First-principles data

r2SCAN+rVV10 predicts that LiSr3AlSb2Se2 in P21/c has a modulus of elasticity in shear of 29 GPa and an E-modulus of 71 GPa.
r2SCAN predicts that Ir3O7 in C2/c has a modulus of elasticity in shear of 100 GPa and an E-modulus of 260 GPa.